Relaxed structures from a DFT study of a free-standing 0.2 nm thick (111) film of Ni (Fm-3m); 1 atomic layer

They can include metastable forms, forms that only their symmetry keeps from distorting, and reference structures, such as a clean host or a free molecule. Many lattices were held, and may come from another functional.

A film (1 Ni atom, net moment 0.8 μB), relaxed in PBEsol:
1
Lattice="2.4478 0 0 1.2239 2.1198 0 0 0 15" pbc="T T F"
Ni 0 0 7.5
